Relaxed structures from a DFT study of Ti on Zr's site next to interstitial O in ZrO2 (P21/c)

They can include metastable forms, forms that only their symmetry keeps from distorting, and reference structures, such as a clean host or a free molecule. Many lattices were held, and may come from another functional. Learned potentials proposed many of the starting structures, and made any amorphous part.

A supercell with the defect (97 O, 1 Ti and 47 Zr atoms, charge +2), relaxed in r2SCAN:
145
Lattice="-4.2917 -10.4497 -5.2508 4.2917 -10.4497 5.2508 -11.1685 5.2249 5.2802" pbc="T T T"
Zr -3.387 -10.235 -3.761
O -4.962 -9.116 -2.788
O -4.471 -11.797 -2.524
O -4.48 -6.566 -2.509
O -2.633 -14.815 -1.8
O -7.766 -9.567 -1.833
O -2.629 -9.556 -1.844
O -2.603 -4.235 -1.846
Zr -6.049 -10.669 -1.52
Zr -6.085 -5.484 -1.523
Zr -3.812 -13.282 -1.091
Zr -8.975 -8.072 -1.095
Zr -3.807 -8.054 -1.107
O -2.078 -17.476 -0.865
O -7.25 -12.151 -0.777
O -2.089 -12.179 -0.806
O -7.261 -6.962 -0.791
O -12.414 -6.932 -0.768
O -2.101 -6.922 -0.784
O -0.182 -19.678 -0.207
O -5.386 -14.413 -0.104
O -0.232 -14.403 -0.122
O -10.551 -9.176 -0.098
O -5.371 -9.179 -0.124
O -0.234 -9.192 -0.113
O -5.428 -3.985 -0.111
O -10.555 -3.949 -0.09
O -0.26 -3.936 -0.113
O -4.901 -11.721 0.118
O -10.064 -6.496 0.137
O -4.917 -6.503 0.126
O -3.039 -3.493 0.732
O -3.061 -13.942 0.816
O -8.195 -8.749 0.802
O -3.02 -8.737 0.795
O -13.368 -3.484 0.834
O -8.213 -3.511 0.815
Zr -1.331 -18.073 1.093
Zr -6.475 -12.831 1.117
Zr -1.35 -12.849 1.09
Zr -11.632 -7.618 1.128
Zr -6.488 -7.619 1.119
Zr -1.321 -7.622 1.114
Zr -11.639 -2.383 1.14
Zr -6.515 -2.39 1.134
Zr -1.309 -2.437 1.154
Zr -4.255 -15.448 1.544
Zr 0.904 -15.449 1.513
Zr 0.913 -10.312 1.482
Zr -9.392 -10.236 1.536
Zr -4.238 -10.223 1.522
Zr -9.404 -5.007 1.548
Zr -4.247 -5.007 1.524
Zr 0.915 -5.014 1.53
Zr -4.245 0.202 1.529
O -2.522 -16.565 1.8
O -2.506 -11.323 1.825
O -12.846 -6.113 1.836
O -2.534 -6.119 1.832
O -2.55 -0.96 1.845
O -7.689 -11.361 1.86
O -7.69 -6.126 1.855
O -7.704 -0.901 1.862
O -5.822 -14.328 2.527
O -0.7 -14.35 2.51
O -10.975 -9.128 2.53
O -5.807 -9.103 2.517
O -0.511 -9.106 2.548
O -10.976 -3.878 2.539
O -5.819 -3.877 2.52
O -0.669 -3.87 2.52
O -5.822 1.326 2.523
O -10.504 -11.832 2.749
O -0.181 -11.803 2.74
O -5.348 -17.021 2.754
O -5.332 -11.782 2.757
O -10.513 -6.573 2.763
O -5.34 -6.554 2.762
O -0.213 -6.539 2.76
O -10.514 -1.333 2.787
O -5.352 -1.332 2.754
O -8.617 -14.757 3.421
O -3.491 -14.792 3.433
O -8.625 -9.547 3.438
O -3.453 -9.528 3.421
O -3.471 -4.294 3.398
O -8.643 -4.325 3.469
O -8.64 0.886 3.463
O 1.781 -9.746 3.602
Zr -12.063 -10.672 3.744
Zr -6.905 -10.662 3.748
Zr -1.778 -10.671 3.738
Zr -12.085 -5.435 3.737
Zr -6.918 -5.433 3.75
Zr -1.798 -5.427 3.738
Zr -6.909 -15.891 3.756
Zr -12.087 -0.204 3.762
Zr -6.922 -0.221 3.756
Zr 0.328 -13.347 4.128
Zr -9.794 -13.265 4.172
Zr -4.687 -13.281 4.165
Zr -9.825 -8.063 4.159
Zr -4.681 -8.05 4.161
Zr 0.409 -7.953 4.212
Zr -9.847 -2.828 4.186
Zr -4.678 -2.809 4.154
Zr -9.817 2.384 4.192
O 2.105 -12.014 4.33
O -2.966 -12.167 4.46
O -8.111 -12.141 4.499
O -8.132 -6.913 4.502
O -2.967 -6.93 4.479
O -8.123 -1.737 4.498
O 1.794 -10.654 4.769
O -1.101 -9.194 5.144
O -6.253 -9.168 5.152
O -6.245 -3.942 5.161
O -11.018 3.966 5.325
O -0.641 -11.757 5.375
O -10.941 -11.718 5.386
O -5.772 -11.716 5.397
O -10.919 -6.497 5.393
O -5.775 -6.494 5.4
O -0.621 -6.509 5.372
O -10.931 -1.267 5.412
O -5.778 -1.268 5.381
O -3.888 -3.513 6.038
O -9.07 -8.708 6.075
O -3.913 -8.739 6.068
O 1.197 -8.663 6.084
O -9.091 1.742 6.094
O -9.088 -3.512 6.178
Zr -7.357 -7.607 6.377
Zr -2.209 -7.638 6.384
Zr -7.356 -2.397 6.371
Zr -5.119 -10.226 6.799
Zr -5.06 -4.997 6.761
O -8.555 -11.322 7.119
O -3.39 -6.13 7.1
O -8.534 -0.872 7.087
O -8.447 -6.051 7.192
O -6.672 -9.068 7.791
O -6.705 -3.957 7.805
O -6.168 -6.514 8.065
Ti -7.467 -5.386 8.91
